compound  system  functional  remark  Bader charge on Cu in the ground state [e]  Q_Bader of Cu (final state, incl. core-hole charge) [e]
clean Cu(111) surface  surface Cu atom (bonded to 9 Cu, and to I of the adsorbate; level with the adsorbate-free surface's top heavy atom; one of 6 alike) beside reacted I2 (split into 2 × I (on Cu)), coverage 1.14 × 10¹⁴ cm⁻²  r2SCAN on r2SCAN+rVV10 geometries  other products may be lower  0.06  0.56